Calculated properties

r2SCAN predicts that ScAl3P4S12Se4 in P1 has a conduction-band effective mass of 0.91 mₑ.
PBEsol predicts that Hg2Mg3S4Se in R3m (+1.5% shear strain between [11-20] and [0001]) has a conduction-band effective mass of 0.10 mₑ.
rVV10 gives C9H5N in P-1 (remark: doubtful) a conduction-band effective mass of 2.03 mₑ.
r2SCAN predicts that HfPt2S3Se3 in P3m1 has a conduction-band effective mass of 0.42 mₑ.
WC predicts that Sr2Ca2SiGe in Imma (-1.5% biaxial strain in the (001) plane) (remark: doubtful: the gap is so narrow that the bands may be inverted) has a conduction-band effective mass of 0.37 mₑ.
PBEsol gives ordered Ba0.8Sr0.2Te in R-3m a conduction-band effective mass of 0.35 mₑ.
PBEsol gives Cs2HgSe2 in C2/m (+1.2% biaxial strain in the (001) plane) a conduction-band effective mass of 0.37 mₑ.
MS-PBEl predicts that La3YLu2O9 in P3m1 has a conduction-band effective mass of 2.06 mₑ.
SCAN+rVV10 gives KSrSb in P63/mmc a conduction-band effective mass of 0.32 mₑ.
MS0 predicts that BaSr2CaS4 in Cmmm (remark: doubtful) has a conduction-band effective mass of 0.45 mₑ.
SOGGA gives Mg2Nb2O7 in C2/m a conduction-band effective mass of 1.86 mₑ.
r2SCAN predicts that CsCl3 in R-3m has a conduction-band effective mass of 2.57 mₑ.
r2SCAN gives SiGeO4 in P21/c (on the lattice of TiGeO4) a conduction-band effective mass of 0.25 mₑ.
r2SCAN+D3(BJ) gives C10F22 in P-1 a conduction-band effective mass of 2.75 mₑ.
mBJ predicts that Bi2Pb2O7 in Fd-3m has a conduction-band effective mass of 3.89 mₑ.
vdW-DF-cx predicts that ordered Mg0.25Zn0.75S in P3m1 has a conduction-band effective mass of 0.18 mₑ.